SnGe3S4 in No. 47 by r²SCAN → density of states within about 0.2 eV of the Fermi level 0.022 states/eV per atom
Ta2Co2AlAs in No. 40 by MACE-MPA-0 (machine-learned potential) → formation energy -0.25 eV per atom